First-principles data

1. PbSnI6 (space group R3), sheet, 1 layer: r2SCAN+D3(BJ) electron affinity 5.33 eV
2. indium gallium phosphide (InGa2P3) (space group Cmc2_1), (110)-oriented surface, 3.9 Å thick: LDA electron affinity 3.76 eV
3. layered hexagonal AlN (10-10) surface (space group P6_3/mmc), 5.7 Å thick: PBE electron affinity 3.24 eV [experimental value: AlN (wurtzite, P63mc): electron affinity = 1.9 eV (298 K)]
4. cadmium zinc oxide (CdZn2O3) (space group Imm2), (010)-oriented surface, 15.0 Å thick: PBEsol electron affinity 5.55 eV
5. orthorhombic SSn (010) surface (space group Pnma), 6.0 Å thick: revPBE electron affinity 4.14 eV [experimental value: SSn (Pnma): electron affinity = 3.65 eV (single crystal, 300 K, XPS and IPES)]
6. indium aluminum antimonide (InAlSb2) (space group P3m1), (11-20)-oriented surface, 11.2 Å thick: PBEsol electron affinity 3.98 eV
7. cadmium mercury telluride (CdHgTe2), film, in (11-20) orientation,, approx. thickness: 7 Å, orientation: {110} (parent cubic basis), substitution: S for outermost Te: HSE06@PBE electron affinity 4.92 eV
8. ClFHNa (11-20) surface (space group R3m), 8.1 Å thick: r2SCAN electron affinity 1.77 eV